[r²SCAN] Sr2CuRhO6 (I4/m): net magnetization = 0.39 T, spin polarisation at the Fermi level = -100 %
[r²SCAN+rVV10] Na2PaCl6 (P42/mnm): net magnetization = 0.046 T